Calculated properties

A sheet of ordered W₀.₅Mo₀.₅Se₂ (in-plane strain: +3%, biaxial) was studied in DFT (LDA), where its mean nearest-neighbour distance equals 2.527 Å, its vertical height h between the lowest and highest atoms equals 3.259 Å, its minimum distance from W to its nearest neighbors equals 2.525 Å and its longest W bond length in the first coordination shell equals 2.531 Å.
ordered Sn₀.₅Ge₀.₅O₂ in #82 (in the unit cell of SnSiO₄) was studied in DFT-PBE, where its mean nearest-neighbour distance equals 1.802 Å and its mean distance between the germanium site and the 4 closest atoms equals 1.769 Å.
Within DFT-PBEsol, ordered Cd₀.₅Hg₀.₅Se in #156 (in the unit cell of CdHgS₂) is found to have a mean nearest-neighbour distance of 2.533 Å and a mean distance between the selenium site and the 4 closest atoms of 2.537 Å.
Within DFT-PBE, Pd4SiGe3 in Pm (on the lattice of Ni4SiGe3) is found to have a mean nearest-neighbour distance of 2.394 Å and a mean distance between the palladium site and the 10 closest atoms of 2.568 Å.